Relaxed structures from a DFT study of interstitial O near the interface of HfO2 on Si(001)

They can include metastable forms and reference structures, such as a clean host or a free molecule. Learned potentials proposed many of the starting structures, and made any amorphous part.

A periodic cell (H4Hf39O91Si104, charge -2), relaxed in r2SCAN:
238
Lattice="10.8885 0 0 0 10.8885 0 -0.3885 -0.5417 31.6355" pbc="T T T"
O 6.57 9.665 0.049
O 1.382 9.413 0.174
O 1.221 4.199 0.328
Si 7.686 8.444 0.384
Si 0.168 10.495 0.396
Si 2.428 3.109 0.542
Si 5.474 10.827 0.5
Si 5.877 4.99 0.702
Si 0.002 5.242 0.658
Si 2.446 8.28 0.688
Si 7.511 3.211 0.764
Si 1.249 1.347 1.67
Si 9.373 9.497 1.733
Si 6.625 1.402 1.939
Si 4.023 4.125 1.924
Si 6.728 6.83 1.877
Si 3.985 9.569 1.875
Si 9.343 4.077 1.955
Si 1.188 6.799 1.968
Si 8.08 0.009 3.163
Si 2.578 0.052 3.174
Si 10.762 2.639 3.159
Si 5.318 8.162 3.222
Si 10.678 8.18 3.229
Si 5.258 2.708 3.323
Si 2.63 5.474 3.264
Si 8.073 5.516 3.307
Si 1.233 4.05 4.536
Si 6.701 9.539 4.545
Si 1.2 9.559 4.542
Si 3.903 1.347 4.638
Si 9.41 1.339 4.579
Si 6.664 4.111 4.607
Si 3.951 6.839 4.626
Si 9.415 6.833 4.672
Si 5.318 -0.018 5.932
Si 8.039 2.719 5.931
Si 10.79 5.422 5.942
Si 2.556 8.194 5.937
Si 10.745 -0.007 5.958
Si 2.558 2.726 5.966
Si 5.298 5.456 5.978
Si 8.02 8.195 5.966
Si 1.205 1.364 7.316
Si 6.669 1.353 7.307
Si 3.931 4.081 7.332
Si 9.404 4.076 7.293
Si 1.232 6.797 7.323
Si 6.666 6.827 7.317
Si 3.944 9.524 7.297
Si 9.382 9.53 7.338
Si 2.583 0.002 8.644
Si 8.042 5.451 8.637
Si 8.013 -0.006 8.7
Si 5.301 2.707 8.678
Si 10.743 2.722 8.676
Si 2.581 5.437 8.708
Si 10.735 8.148 8.683
Si 5.285 8.159 8.675
Si 3.917 1.339 10.039
Si 9.392 1.366 10.037
Si 6.684 4.102 9.994
Si 1.234 9.526 10.003
Si 1.205 4.064 10.068
Si 3.96 6.791 10.06
Si 9.376 6.777 10.053
Si 6.628 9.512 10.058
Si -0.113 0 11.371
Si 5.247 -0.023 11.422
Si 2.566 2.685 11.427
Si 8.041 2.763 11.359
Si 5.33 5.41 11.404
Si 10.737 5.427 11.435
Si 7.968 8.107 11.403
Si 2.578 8.17 11.372
Si 9.376 9.508 12.641
Si 6.618 1.442 12.652
Si 1.253 6.807 12.739
Si 1.217 1.323 12.827
Si 3.964 4.041 12.753
Si 9.375 4.066 12.816
Si 6.639 6.742 12.845
Si 3.887 9.481 12.817
Si 8.005 0.061 13.862
Si 10.712 8.159 14.02
Si 2.659 5.449 14.084
Si 2.548 -0.056 14.235
Si -0.115 2.731 14.184
Si 5.306 2.696 14.159
Si 8.011 5.374 14.238
Si 5.216 8.084 14.184
Si 6.678 9.6 15.185
Si 9.277 1.324 15.354
Si 1.331 4.126 15.475
Si 9.484 6.758 15.455
Si 1.122 9.418 15.527
Si 4.009 1.266 15.557
Si 6.608 4.037 15.648
Si 3.91 6.709 15.68
Si 8.083 8.314 16.452
Si 1.989 7.599 16.744
Si 10.289 10.576 16.656
Si 5.585 -0.02 16.831
Si 7.714 2.314 16.818
Si 2.897 2.919 16.784
Si 0.345 5.836 16.77
Si 5.108 5.164 17.156
O 6.866 7.558 17.204
O 9.121 9.47 17.185
O 6.662 1.134 17.336
O 4.044 3.901 17.529
O 2.102 2.183 17.969
H 8.403 2.861 18.008
O 10.496 0.383 18.119
H 2.242 8.002 18.143
O 5.098 9.908 18.082
O -0.051 5.318 18.238
O 5.669 5.744 18.598
Hf 6.003 7.94 18.996
O 7.753 8.814 19.245
Hf 0.995 1.409 19.423
Hf 9.133 10.204 19.466
O 1.791 10.335 19.525
O 10.451 2.785 19.723
O 8.529 6.075 19.681
O 4.025 8.029 19.669
O 2.878 5.039 19.842
O 8.002 0.951 19.925
O 4.297 1.194 19.884
Hf 3.758 10.131 19.919
O 5.941 3.126 20.031
Hf 10.117 4.797 20.017
O 10.355 8.67 19.992
Hf 3.89 3.418 20.227
Hf 6.854 4.961 20.528
O 8.484 3.779 20.647
O 2.006 2.539 20.736
O 10.578 0.382 20.837
Hf 6.18 1.153 20.825
O 6.57 7.215 20.868
O 5.611 9.922 20.87
Hf 8.674 7.699 21.015
Hf 3.359 6.608 21.075
O 4.896 5.061 21.282
Hf 9.223 2.019 21.369
O 0.667 5.116 21.397
Hf 0.849 9.528 21.404
O 8.426 9.714 21.424
O 1.621 7.635 21.497
O 2.789 10.38 21.773
O 7.35 2.111 22.175
O 9.323 6.011 22.175
O 3.786 3.015 22.334
O 4.327 7.709 22.414
Hf 1.684 3.663 22.476
O 10.255 8.351 22.478
O 10.591 2.847 22.643
O 6.978 4.785 22.581
Hf 5.935 8.736 22.603
O 5.291 0.881 22.714
O 2.966 5.437 22.894
Hf 0.318 6.591 22.866
O 7.748 7.844 23.087
Hf 3.416 0.822 23.219
O 9.127 0.839 23.303
Hf 5.077 4.394 23.341
Hf 8.977 9.679 23.446
O 0.411 10.28 23.531
O 7.05 10.275 23.502
O 1.796 1.923 23.552
Hf 7.95 5.943 23.934
Hf 7.09 1.324 24.069
O 0.883 4.933 24.082
Hf -0.025 1.434 24.231
O 1.557 7.62 24.316
O 5.729 5.988 24.426
O 3.176 10.052 24.366
O 5.946 2.968 24.583
O 9.938 6.624 24.711
O 5.355 8.702 24.706
Hf 2.645 5.989 24.905
O 3.645 4.191 25.071
O 8.589 4.398 25.154
Hf 1.46 9.48 25.246
O 3.975 1.268 25.255
O 8.838 9.573 25.499
O 0.31 2.879 25.58
O 8.461 1.642 25.681
O 6.343 0.396 25.81
Hf 10.528 4.804 25.764
O 7.654 6.924 25.787
O 0.782 0.424 25.872
Hf 4.642 10.242 25.872
Hf 5.708 7.24 26.08
Hf 4.328 2.878 26.345
O 3.683 6.864 26.412
O 1.427 5.68 26.508
Hf 9.343 7.769 26.483
Hf 7.801 3.295 26.781
O 0.285 8.656 26.76
O 2.94 9.411 26.835
O 5.917 4.168 26.867
Hf 7.875 -0.108 27.102
O 6.089 9.058 27.103
Hf 0.43 1.837 27.408
O 2.463 2.748 27.374
O 9.778 3.431 27.358
O 9.887 6.021 27.459
O 9.763 0.479 27.826
O 4.398 0.374 27.905
O 7.085 1.763 27.926
Hf 2.289 6.698 28.068
O 6.076 6.72 28.125
O 8.804 8.884 28.098
O 1.345 0.231 28.621
O 7.831 4.373 28.715
O 3.642 5.357 28.69
Hf -0.202 9.736 28.656
Hf 3.01 9.924 28.741
O 4.701 2.969 28.758
Hf 5.837 4.86 28.823
Hf 10.043 4.672 29
O 1.576 8.451 29.005
O 6.905 -0.414 29.065
O 0.49 3.024 29.137
Hf 2.48 3.675 29.145
O 1.161 5.42 29.145
Hf 6.332 8.507 29.132
Hf 5.614 1.172 29.202
O 4.377 8.602 29.393
O 7.516 7.442 30.494
O 10.136 10.184 30.531
O 2.76 2.473 30.736
O 4.626 0.194 30.783
O 5.392 4.843 30.781
H 7.363 2.291 30.944
O 9.781 5.149 30.931
H 2.698 7.041 31.176

A periodic cell (H4Hf39O91Si104, charge -2), relaxed in r2SCAN:
238
Lattice="10.8885 0 0 0 10.8885 0 -0.3885 -0.5417 31.6355" pbc="T T T"
O 1.395 9.393 0.14
O 6.572 9.659 0.053
O 1.221 4.175 0.33
Si 7.693 8.434 0.378
Si 0.192 10.486 0.383
Si 2.424 3.079 0.543
Si 5.511 10.842 0.542
Si 5.889 4.962 0.724
Si 0.01 5.224 0.668
Si 2.466 8.271 0.671
Si 7.53 3.19 0.78
Si 1.262 1.321 1.681
Si 9.394 9.478 1.718
Si 4.032 4.088 1.923
Si 6.745 6.812 1.877
Si 4.001 9.558 1.87
Si 6.669 1.387 1.981
Si 9.36 4.054 1.969
Si 1.214 6.782 1.957
Si 2.592 0.026 3.179
Si 8.116 -0.022 3.176
Si 10.776 2.611 3.166
Si 5.33 8.141 3.216
Si 10.696 8.156 3.217
Si 5.271 2.684 3.334
Si 2.647 5.447 3.258
Si 8.086 5.495 3.31
Si 1.251 4.023 4.533
Si 1.214 9.529 4.54
Si 6.721 9.508 4.541
Si 3.918 1.316 4.642
Si 9.435 1.308 4.591
Si 6.677 4.087 4.609
Si 3.969 6.81 4.619
Si 9.436 6.809 4.665
Si 5.336 -0.052 5.928
Si 8.052 2.687 5.928
Si 10.805 5.391 5.935
Si 2.571 8.159 5.929
Si 10.766 -0.042 5.963
Si 2.572 2.695 5.965
Si 5.312 5.428 5.976
Si 8.037 8.162 5.962
Si 1.224 1.327 7.316
Si 6.684 1.318 7.301
Si 3.947 4.048 7.326
Si 9.42 4.042 7.284
Si 1.249 6.761 7.315
Si 6.684 6.791 7.311
Si 3.961 9.486 7.287
Si 9.399 9.493 7.334
Si 2.603 -0.041 8.637
Si 8.057 5.411 8.629
Si 8.027 -0.045 8.69
Si 5.314 2.669 8.669
Si 10.754 2.684 8.667
Si 2.594 5.4 8.7
Si 5.3 8.12 8.663
Si 10.751 8.107 8.675
Si 3.934 1.298 10.029
Si 9.403 1.326 10.027
Si 6.7 4.058 9.983
Si 9.394 6.733 10.041
Si 3.976 6.751 10.048
Si 1.254 9.48 9.994
Si 6.642 9.47 10.043
Si 1.219 4.022 10.055
Si 5.264 -0.067 11.406
Si -0.096 -0.042 11.35
Si 2.575 2.64 11.412
Si 8.046 2.714 11.352
Si -0.139 5.376 11.423
Si 5.342 5.363 11.387
Si 2.596 8.122 11.367
Si 7.983 8.063 11.383
Si 6.628 1.387 12.649
Si 9.394 9.465 12.613
Si 3.978 3.989 12.733
Si 1.272 6.745 12.725
Si 1.225 1.278 12.812
Si 9.388 4.011 12.803
Si 6.656 6.693 12.819
Si 3.907 9.445 12.802
Si 8.035 0.014 13.849
Si -0.161 8.11 13.981
Si 5.297 2.633 14.146
Si 2.67 5.377 14.074
Si 2.557 -0.093 14.218
Si -0.115 2.667 14.18
Si 8.021 5.32 14.211
Si 5.246 8.046 14.15
Si 6.718 9.546 15.162
Si 9.292 1.256 15.374
Si 9.501 6.709 15.406
Si 1.335 4.045 15.474
Si 1.129 9.373 15.486
Si 3.99 1.225 15.576
Si 6.621 3.963 15.606
Si 3.936 6.672 15.623
Si 8.126 8.258 16.436
Si 0.364 5.797 16.709
Si 2.009 7.554 16.678
Si 10.316 10.502 16.672
Si 5.591 -0.085 16.779
Si 7.707 2.248 16.816
Si 2.889 2.883 16.851
Si 5.124 5.117 17.065
O 6.933 7.474 17.18
O 9.173 9.374 17.21
O 6.649 1.071 17.321
O 4.007 3.941 17.495
H 8.376 2.812 18.011
O 5.084 9.786 17.972
O 10.571 0.279 18.139
H 2.224 7.952 18.085
O 2.24 2.254 18.19
O -0.003 5.308 18.194
O 5.676 5.661 18.5
Hf 5.982 7.831 18.936
O 7.729 8.76 19.268
Hf 1.014 1.323 19.489
Hf 9.206 10.083 19.527
O 3.973 7.862 19.594
O 1.796 10.259 19.591
O 8.543 6 19.732
O 4.348 1.062 19.755
O 10.578 2.771 19.763
Hf 3.791 9.992 19.776
O 8.059 0.865 19.887
O 5.945 2.98 20.033
Hf 10.113 4.779 19.953
Hf 3.896 3.138 20.291
O 10.309 8.563 20.272
O 2.505 4.577 20.413
Hf 6.831 4.849 20.481
O 8.512 3.704 20.663
O 6.476 6.961 20.657
O 5.626 9.778 20.739
O 10.578 0.326 20.835
Hf 6.201 0.983 20.772
O 2.115 1.98 21.062
O 4.834 4.969 21.121
Hf 3.381 6.54 21.122
Hf 8.323 7.696 21.072
Hf 9.21 1.931 21.372
O 0.377 5.276 21.478
Hf 0.956 9.532 21.488
O 8.426 9.727 21.472
O 1.631 7.6 21.591
O 3.114 10.013 21.711
O 7.322 1.95 22.185
O 3.916 2.947 22.317
Hf 1.634 3.816 22.269
O 9.184 6.304 22.348
O 4.423 7.568 22.376
O 5.038 0.679 22.494
O 10.608 2.848 22.538
O 6.915 4.832 22.555
Hf 5.048 9.348 22.841
O 3.032 5.39 22.946
Hf 0.189 6.766 22.957
O 10.501 8.785 23.012
Hf 3.151 0.965 23.078
O 7.494 7.942 23.064
O 1.184 -0.102 23.275
Hf 5.034 4.429 23.316
O 9.207 0.761 23.373
Hf 8.626 9.622 23.495
O 6.783 10.408 23.605
O 1.898 2.406 23.718
O 0.822 5.066 24.046
Hf 7.803 6.072 23.965
Hf 0.104 1.551 24.135
Hf 7.119 1.424 24.172
O 3.451 10.022 24.179
O 1.667 7.67 24.36
O 5.877 2.965 24.522
O 5.696 5.965 24.514
O 9.885 6.719 24.786
O 5.296 8.676 24.83
Hf 2.597 5.952 24.941
O 3.669 4.228 25.135
Hf 1.536 9.556 25.14
O 3.859 1.274 25.18
O 8.499 4.491 25.186
O 0.198 2.942 25.56
O 8.651 9.652 25.573
O 8.41 1.734 25.741
O 0.75 0.465 25.781
Hf 10.449 4.878 25.751
O 7.602 7.016 25.843
O 6.285 0.588 25.946
Hf 4.678 10.323 25.892
Hf 5.646 7.234 26.154
Hf 4.286 2.84 26.323
O 1.377 5.636 26.543
O 3.603 6.879 26.474
Hf 9.317 7.858 26.495
O 0.241 8.809 26.605
O 2.906 9.542 26.704
Hf 7.773 3.37 26.85
O 5.875 4.155 26.895
Hf 7.859 -0.039 27.18
O 6.039 9.099 27.16
Hf 0.388 1.895 27.356
O 2.426 2.75 27.353
O 9.757 3.521 27.369
O 9.875 6.113 27.494
O 9.754 0.541 27.823
O 4.372 0.423 27.919
O 7.131 1.838 28.066
Hf 2.237 6.66 28.087
O 8.827 8.953 28.145
O 5.979 6.751 28.194
O 1.338 0.279 28.578
Hf -0.211 9.787 28.63
Hf 2.964 9.964 28.646
O 7.799 4.46 28.735
O 3.6 5.345 28.739
O 4.649 2.977 28.786
Hf 5.777 4.869 28.846
O 1.537 8.472 28.884
Hf 10.021 4.729 29.012
O 6.877 -0.388 29.1
O 0.457 3.03 29.113
Hf 5.599 1.215 29.245
Hf 2.445 3.645 29.151
O 1.131 5.415 29.209
Hf 6.265 8.55 29.179
O 4.314 8.709 29.443
O 7.502 7.451 30.482
O 10.175 10.222 30.523
O 2.728 2.426 30.727
O 5.386 4.82 30.807
O 4.701 0.287 30.871
H 7.377 2.268 30.963
O 9.762 5.141 30.961
H 2.715 7.036 31.155

A periodic cell (H4Hf39O91Si104), relaxed in HSE06:
238
Lattice="10.8885 0 0 0 10.8885 0 -0.3885 -0.5417 31.6355" pbc="T T T"
O 6.437 9.516 -0.001
O 1.332 9.357 0.196
O 1.146 4.118 0.336
Si 7.632 8.378 0.416
Si 0.162 10.487 0.413
Si 5.34 10.679 0.46
Si 2.367 3.055 0.583
Si 5.833 5.009 0.742
Si 10.844 5.184 0.669
Si 2.381 8.221 0.728
Si 7.436 3.198 0.761
Si 1.213 1.309 1.723
Si 9.319 9.491 1.704
Si 6.519 1.341 1.843
Si 3.963 4.118 1.919
Si 6.7 6.802 1.945
Si 3.909 9.499 1.926
Si 9.281 4.039 1.96
Si 1.118 6.745 1.985
Si 8.003 -0.007 3.115
Si 2.536 0.019 3.21
Si 10.708 2.611 3.169
Si 10.614 8.161 3.212
Si 5.204 2.67 3.277
Si 2.579 5.447 3.277
Si 8.046 5.479 3.335
Si 5.276 8.129 3.26
Si 1.186 4.022 4.539
Si 1.143 9.522 4.538
Si 6.662 9.529 4.539
Si 3.869 1.331 4.637
Si 9.338 1.31 4.556
Si 6.613 4.063 4.583
Si 3.898 6.806 4.637
Si 9.38 6.817 4.676
Si 5.286 -0.029 5.923
Si 10.686 -0.032 5.931
Si 7.99 2.693 5.916
Si 10.757 5.407 5.936
Si 2.508 8.171 5.931
Si 2.518 2.704 5.96
Si 5.257 5.417 5.959
Si 7.98 8.181 5.956
Si 1.154 1.337 7.289
Si 6.632 1.337 7.296
Si 3.893 4.06 7.321
Si 9.361 4.058 7.265
Si 1.198 6.778 7.316
Si 6.624 6.801 7.288
Si 3.904 9.509 7.271
Si 9.343 9.511 7.325
Si 2.544 -0.017 8.613
Si 10.703 2.709 8.642
Si 8.007 5.435 8.606
Si 5.247 8.143 8.637
Si 7.981 -0.018 8.678
Si 5.268 2.692 8.66
Si 2.551 5.426 8.69
Si 10.704 8.135 8.663
Si 3.879 1.326 10.002
Si 9.357 1.36 10.008
Si 1.171 4.049 10.028
Si 6.654 4.091 9.967
Si 3.93 6.785 10.033
Si 9.346 6.76 10.016
Si 1.209 9.508 9.981
Si 6.592 9.496 10.013
Si -0.135 0 11.324
Si 8.012 2.76 11.334
Si 7.937 8.095 11.347
Si 5.219 -0.031 11.37
Si 2.534 2.68 11.381
Si 5.301 5.405 11.365
Si 10.714 5.416 11.394
Si 2.558 8.159 11.356
Si 6.576 1.435 12.609
Si 9.348 9.502 12.564
Si 3.931 4.037 12.702
Si 1.236 6.776 12.709
Si 1.189 1.328 12.779
Si 9.361 4.065 12.781
Si 6.619 6.736 12.79
Si 3.877 9.492 12.778
Si 7.986 0.054 13.785
Si 10.684 8.159 13.932
Si 5.263 2.702 14.109
Si 2.642 5.416 14.069
Si 5.217 8.091 14.124
Si 2.537 -0.025 14.176
Si -0.129 2.73 14.15
Si 7.991 5.379 14.182
Si 6.683 9.603 15.129
Si 9.24 1.321 15.281
Si 9.465 6.778 15.379
Si 1.112 9.424 15.407
Si 3.959 1.31 15.541
Si 1.313 4.094 15.49
Si 6.589 4.032 15.575
Si 3.917 6.723 15.607
Si 8.118 8.356 16.407
Si 10.324 -0.283 16.547
Si 1.978 7.616 16.621
Si 5.554 -0.003 16.722
Si 7.677 2.302 16.747
Si 0.331 5.87 16.672
Si 2.911 2.967 16.871
Si 5.139 5.209 17.072
O 9.181 9.491 17.185
O 6.633 1.123 17.292
O 6.979 7.666 17.294
O 4.034 4.019 17.537
H 8.373 2.845 17.939
O 5.008 9.912 17.939
O 10.59 0.424 18.012
H 2.167 8.038 18.026
O -0.041 5.419 18.177
O 2.356 2.332 18.273
O 5.727 5.765 18.494
Hf 5.977 8.011 18.996
Hf 9.232 10.23 19.303
O 7.726 8.976 19.38
Hf 1.003 1.402 19.452
O 3.916 7.921 19.542
O 1.681 10.314 19.532
Hf 3.694 10.021 19.694
O 10.586 2.853 19.783
O 8.562 6.138 19.823
O 8.098 0.903 19.888
O 4.331 1.085 19.932
Hf 10.104 4.869 19.921
O 5.972 3.016 20.057
Hf 3.939 3.183 20.18
O 10.108 8.761 20.327
O 2.478 4.593 20.416
Hf 6.829 4.96 20.438
O 8.515 3.777 20.642
O 5.506 9.747 20.599
O 6.508 7.122 20.703
O 10.493 0.389 20.764
Hf 6.252 0.914 20.776
O 4.809 5.079 21.022
O 2.071 1.983 21.078
Hf 3.34 6.656 21.102
Hf 8.354 7.852 21.146
Hf 9.224 2.02 21.357
O 0.338 5.289 21.5
O 1.52 7.665 21.54
Hf 0.877 9.608 21.472
O 2.972 10.056 21.61
O 7.651 9.858 21.87
O 7.347 1.921 22.198
O 3.954 2.955 22.208
Hf 1.676 3.892 22.194
O 4.44 7.655 22.32
O 9.162 6.388 22.393
O 6.908 4.936 22.48
O 5.243 0.491 22.61
O -0.151 2.769 22.57
Hf 3.208 0.85 22.755
Hf 5.695 9.117 22.759
O 2.989 5.497 22.868
O 10.273 8.793 22.899
Hf 0.169 6.791 22.979
O 1.158 -0.089 23.208
Hf 4.993 4.587 23.179
O 7.431 7.941 23.217
O 9.211 0.73 23.432
Hf 8.618 9.693 23.726
O 2.022 2.407 23.769
O 0.854 5.065 24.041
Hf 7.877 5.993 24.024
Hf 0.099 1.446 24.126
Hf 6.805 1.45 24.123
O 5.785 3.137 24.324
O 1.625 7.766 24.309
O 3.425 10.327 24.371
O 6.697 10.321 24.357
O 5.841 5.913 24.541
O 3.089 1.926 24.568
O 9.946 6.641 24.828
O 5.117 8.482 24.772
Hf 2.573 6.057 24.946
O 3.715 4.427 24.985
O 8.541 4.386 25.238
Hf 1.715 9.575 25.273
O 0.258 2.844 25.553
O 5.28 1.185 25.652
O 8.859 9.597 25.717
O 0.777 0.397 25.766
O 8.014 1.506 25.779
Hf 10.518 4.79 25.776
O 7.706 7.033 25.841
Hf 4.825 10.161 25.897
Hf 4.323 2.923 26.067
Hf 5.732 7.158 26.133
O 3.662 6.857 26.484
O 1.426 5.665 26.551
Hf 9.463 7.763 26.578
O 0.385 8.708 26.717
O 3.072 9.514 26.795
Hf 7.808 3.239 26.929
O 5.863 3.949 26.956
O 6.25 9.112 27.081
O 2.638 2.689 27.349
Hf 8.056 -0.185 27.375
Hf 0.536 1.811 27.379
O 9.817 3.374 27.383
O 9.927 5.973 27.514
O 9.882 0.48 27.853
O 4.55 0.277 27.99
O 7.191 1.624 28.101
Hf 2.41 6.65 28.148
O 6.15 6.638 28.133
O 8.982 8.887 28.22
O 1.483 0.207 28.544
O 7.83 4.28 28.747
O 3.733 5.239 28.683
Hf -0.015 9.706 28.706
Hf 3.165 9.925 28.842
Hf 5.849 4.779 28.941
Hf 10.187 4.614 29.028
O 1.665 8.446 28.999
O 0.616 2.96 29.07
O 4.821 2.9 29.189
Hf 2.615 3.562 29.179
O 1.273 5.338 29.195
O 4.343 8.347 29.207
Hf 6.333 8.396 29.191
O 6.979 10.334 29.221
Hf 5.694 1.101 29.329
O 7.505 7.374 30.529
O 10.256 10.257 30.525
O 4.417 -0.116 30.654
O 2.7 2.364 30.787
H 7.335 2.316 30.94
O 5.414 5.015 30.86
O 9.794 5.095 30.908
H 2.656 7.009 31.213

A periodic cell (H4Hf39O91Si104), relaxed in HSE06:
238
Lattice="10.8885 0 0 0 10.8885 0 -0.3885 -0.5417 31.6355" pbc="T T T"
O 6.564 9.627 0.046
O 1.394 9.384 0.17
O 1.248 4.19 0.306
Si 7.676 8.408 0.419
Si 0.198 10.481 0.409
Si 2.418 3.069 0.602
Si 5.496 10.8 0.552
Si 0.017 5.212 0.679
Si 2.457 8.263 0.713
Si 7.499 3.202 0.804
Si 5.863 4.975 0.76
Si 1.244 1.32 1.715
Si 9.381 9.48 1.726
Si 6.727 6.81 1.917
Si 3.989 9.551 1.902
Si 6.639 1.38 1.977
Si 4.015 4.098 1.961
Si 9.352 4.054 1.972
Si 1.193 6.777 1.98
Si 2.586 0.034 3.2
Si 8.098 -0.015 3.176
Si 10.757 2.617 3.184
Si 5.317 8.146 3.248
Si 10.678 8.162 3.228
Si 5.26 2.683 3.346
Si 2.627 5.456 3.285
Si 8.085 5.496 3.322
Si 1.231 4.032 4.547
Si 1.198 9.538 4.543
Si 9.411 1.316 4.595
Si 6.667 4.093 4.61
Si 3.949 6.821 4.638
Si 6.708 9.524 4.551
Si 3.903 1.331 4.658
Si 9.419 6.823 4.677
Si 5.323 -0.035 5.932
Si 8.036 2.7 5.929
Si 10.79 5.408 5.94
Si 2.552 8.177 5.934
Si 10.749 -0.029 5.958
Si 2.556 2.711 5.974
Si 5.301 5.438 5.975
Si 8.022 8.18 5.967
Si 1.2 1.345 7.311
Si 6.666 1.34 7.299
Si 3.932 4.07 7.326
Si 9.399 4.062 7.278
Si 1.231 6.784 7.314
Si 6.665 6.81 7.307
Si 3.941 9.509 7.282
Si 9.383 9.516 7.331
Si 2.582 -0.017 8.626
Si 8.04 5.434 8.618
Si 8.012 -0.017 8.681
Si 5.299 2.694 8.663
Si 10.735 2.709 8.655
Si 2.58 5.429 8.692
Si 5.279 8.145 8.651
Si 10.736 8.133 8.667
Si 3.909 1.329 10.008
Si 9.382 1.36 10.013
Si 1.2 4.053 10.034
Si 6.681 4.089 9.972
Si 3.955 6.786 10.038
Si 9.376 6.761 10.022
Si 1.234 9.509 9.984
Si 6.62 9.501 10.021
Si -0.115 -0.004 11.327
Si 8.033 2.755 11.338
Si 7.959 8.09 11.35
Si 5.241 -0.032 11.376
Si 2.557 2.678 11.384
Si 5.322 5.4 11.367
Si 10.737 5.413 11.4
Si 2.577 8.156 11.358
Si 6.592 1.434 12.612
Si 9.366 9.497 12.566
Si 3.95 4.035 12.706
Si 1.254 6.774 12.712
Si 1.204 1.327 12.778
Si 9.376 4.062 12.782
Si 6.637 6.731 12.792
Si 3.892 9.489 12.777
Si 7.992 0.041 13.782
Si 10.694 8.15 13.934
Si -0.12 2.724 14.148
Si 5.277 2.697 14.112
Si 2.656 5.412 14.07
Si 5.225 8.081 14.119
Si 2.547 -0.029 14.172
Si 8.002 5.368 14.185
Si 6.681 9.594 15.125
Si 9.241 1.315 15.269
Si 9.469 6.771 15.382
Si 1.123 9.417 15.401
Si 3.964 1.308 15.536
Si 1.317 4.094 15.484
Si 6.598 4.023 15.583
Si 3.93 6.717 15.607
Si 8.103 8.338 16.405
Si 10.321 10.593 16.522
Si 1.99 7.613 16.616
Si 5.543 -0.017 16.718
Si 7.679 2.283 16.746
Si 0.341 5.87 16.673
Si 2.911 2.966 16.858
Si 5.143 5.201 17.078
O 9.174 9.479 17.165
O 6.629 1.105 17.283
O 6.969 7.662 17.307
O 4.026 4.021 17.535
H 8.38 2.816 17.937
O 4.986 9.896 17.931
O 10.575 0.42 17.981
H 2.182 8.032 18.021
O 2.342 2.324 18.248
O -0.023 5.425 18.181
O 5.728 5.753 18.505
Hf 5.962 7.998 19.017
Hf 9.219 10.212 19.261
Hf 0.995 1.377 19.414
O 7.709 8.966 19.392
O 1.653 10.279 19.481
O 3.89 7.882 19.562
O 10.575 2.833 19.739
Hf 3.656 9.993 19.67
O 8.073 0.87 19.828
O 8.576 6.155 19.834
O 4.307 1.059 19.898
Hf 10.108 4.861 19.915
O 5.94 3.008 20.027
Hf 3.908 3.169 20.183
O 10.103 8.733 20.266
Hf 6.808 4.959 20.429
O 2.453 4.558 20.469
O 8.491 3.774 20.558
O 5.469 9.72 20.584
O 10.476 0.365 20.737
Hf 6.229 0.904 20.724
O 6.505 7.118 20.724
O 2.067 1.96 21.027
O 4.791 5.054 21.036
Hf 3.318 6.604 21.128
Hf 8.377 7.838 21.15
Hf 9.216 2.02 21.277
Hf 0.824 9.556 21.441
O 0.311 5.24 21.524
O 1.486 7.625 21.559
O 2.889 10.102 21.581
O 7.599 9.873 21.878
O 7.351 1.941 22.091
O 3.971 2.896 22.213
Hf 1.642 3.777 22.263
O 4.386 7.681 22.309
O 9.098 6.329 22.406
O -0.255 2.776 22.534
O 6.878 4.936 22.471
O 5.251 0.496 22.575
Hf 3.217 0.861 22.716
Hf 5.67 9.119 22.72
O 10.123 8.693 22.792
O 3.012 5.41 22.93
Hf 0.121 6.725 22.978
Hf 5.009 4.492 23.216
O 7.383 7.957 23.246
O 0.961 -0.318 23.277
O 9.136 0.758 23.45
O 1.996 2.198 23.646
Hf 8.593 9.694 23.697
Hf 6.985 1.494 24.029
O 0.824 5.007 24.044
Hf 7.8 5.996 24.015
Hf 0.168 1.453 24.086
O 5.978 3.133 24.255
O 1.573 7.679 24.319
O 3.309 10.362 24.283
O 6.615 10.406 24.385
O 5.716 5.947 24.516
O 9.884 6.628 24.822
O 5.03 8.543 24.753
Hf 2.571 5.959 24.928
O 3.667 4.258 25.151
O 8.497 4.389 25.199
Hf 1.617 9.554 25.174
O 4.226 1.399 25.367
O 0.207 2.835 25.538
O 8.788 9.588 25.686
O 0.771 0.41 25.789
O 8.061 1.521 25.801
Hf 10.458 4.775 25.759
Hf 4.787 10.254 25.793
O 5.587 1.397 25.916
O 7.614 7.009 25.863
Hf 5.643 7.213 26.12
O 1.359 5.609 26.524
O 3.593 6.829 26.478
Hf 4.256 3.054 26.567
Hf 9.382 7.759 26.558
O 0.306 8.708 26.678
O 3.058 9.491 26.687
Hf 7.753 3.281 26.882
O 5.915 4.205 26.915
O 6.15 9.184 27.044
Hf 7.993 -0.124 27.313
Hf 0.435 1.82 27.37
O 2.409 2.74 27.447
O 9.744 3.396 27.354
O 9.866 5.986 27.507
O 9.816 0.463 27.86
O 4.447 0.352 27.962
O 7.167 1.716 28.09
Hf 2.244 6.596 28.079
O 6.014 6.749 28.166
O 8.887 8.889 28.201
O 1.403 0.199 28.544
Hf 3.073 9.905 28.646
O 3.603 5.236 28.667
Hf -0.099 9.695 28.685
O 4.726 2.957 28.797
O 7.799 4.355 28.763
Hf 5.811 4.886 28.914
O 1.622 8.412 28.91
Hf 10.003 4.622 29.04
O 0.428 2.956 29.137
O 6.937 -0.449 29.15
O 1.128 5.35 29.208
Hf 6.34 8.503 29.204
Hf 5.627 1.156 29.292
Hf 2.379 3.622 29.267
O 4.392 8.618 29.388
O 7.473 7.393 30.52
O 10.229 10.206 30.527
O 4.674 0.192 30.843
O 2.741 2.389 30.786
O 5.354 4.85 30.835
H 7.33 2.288 30.977
O 9.777 5.107 30.952
H 2.711 7.034 31.196
